{"formula": "La2InSi2", "sg": "Pbam", "case": "r2SCAN structure, axes c < a < b", "xc": "r2SCAN+SOC + Boltzmann transport with a constant mean free path", "remark": "not checked against measurements", "transverse orbital magnetoresistance Δρ/ρ (averaged over three axes, with field times mean free path at 100 T nm) [%]": 4.2, "transverse orbital magnetoresistance Δρ/ρ (averaged over three axes, with field times mean free path at 1000 T nm) [%]": 91, "longitudinal orbital magnetoresistance Δρ/ρ (averaged over three axes, with field times mean free path at 100 T nm) [%]": 1.1, "longitudinal orbital magnetoresistance Δρ/ρ (averaged over three axes, with field times mean free path at 1000 T nm) [%]": 13}